Crystal & Symmetry & Method & Remark & Formation energy per atom [eV per atom] \\
\hline
Al$_2$In$_4$Sb$_3$As$_3$ & Pmm2, no. 25 & PBE+D3 & - & -0.20 \\
Pb$_6$Cr$_2$Mo & C222, no. 21 & DFT (r2SCAN) & not the ground state; doubtful: it includes the strain energy of another functional's geometry & 0.50 \\